DFT results

MACE-MPA-0 (machine-learned potential) gives PdV7Ge4 (P-3m1) (remark: without LO-TO splitting) a highest phonon wavenumber at q = 0 (without LO–TO splitting) of 231 cm⁻¹.

r2SCAN meta-GGA gives Ti2Al3Pt3 (R-3m, rhombohedral) a length of lattice vector a of 5.569 Å, a c lattice constant of 27.22 Å, a theoretical density of 10.38 g cm⁻³ and an average distance from each atom to its closest neighbor of 2.650 Å.

PBE+U predicts that Cs2Ag3FeO4 (Ibam) has a net spin moment of 0.00 Bohr magnetons per atom.

GW (G0W0@r2SCAN) predicts that Tl2MnSnTe4 (I-42m) (+2% biaxial strain in the (001) plane) has a calculated energy gap of 1.18 eV.